Calculated properties

r2SCAN predicts that V_O with 2 added F near the a-HfO2/a-In3GaZn2O8 interface (0.5 Å into the amorphous In3GaZn2O8 from interface 2) (remark: one site in one model; the defect moves or rebonds away from this site; a lower structure may be missing; not checked against measurements) has a binding energy (positive if bound) relative to 2 separate atoms of interstitial F 5.4 Å into the amorphous In3GaZn2O8, Fermi level at the VBM of amorphous In3GaZn2O8 of 0.85 eV, a binding energy (positive if bound) relative to 2 separate atoms of interstitial F 5.4 Å into the amorphous In3GaZn2O8, Fermi level at mid-gap of amorphous In3GaZn2O8 of 2.46 eV and an E_bind (>0 if bound) with respect to 2 separate F_i at 5.4 Å inside a-In3GaZn2O8, E_F at the a-In3GaZn2O8 conduction-band minimum of 2.46 eV.